1. Al2AsSb (P4/mmm), at 4 GPa: r2SCAN (remark: without LO-TO splitting) highest optical phonon frequency at Γ 307 cm-1
2. NaBiCl₄, 2D sheet, +2% biaxial strain in its plane: HSE06@PBE calculated lowest direct bandgap 3.929 eV
3. Hf₂ZrRuN₄ (Pmmm, orthorhombic), +0.8% biaxial strain in the (001) plane: PBE density of states within about 0.2 eV of the Fermi energy 0.347 states/eV per atom, E(ε) − E(0) 2.108 meV/atom, mean in-plane stress (negative in compression) 3.786 GPa
4. Zr₂CN (P4/mmm, tetragonal), +3% biaxial strain in the (100) plane: r2SCAN density of states within about 0.2 eV of the Fermi energy 0.255 states/eV per atom, average Fermi velocity 8.152 10⁵ m/s, E(ε) − E(0) 36.39 meV/atom, mean in-plane stress (negative in compression) 14.76 GPa